First-principles data

reduced-density amorphous InGaZnO₄ (ρ = 5.53 g cm⁻³), O atom (neighbours Ga at 1.81 Å (which has 4 O), Zn at 1.88 Å (4 O), Zn at 1.95 Å (4 O)), non-defective cell, melt-quench realization 6
functional: HSE06 ΔSCF on r2SCAN geometries
remark: not checked against measurements; a learned potential made the glass
ΔBE(O 1s) relative to the O mean in the defect-free film: -0.41 eV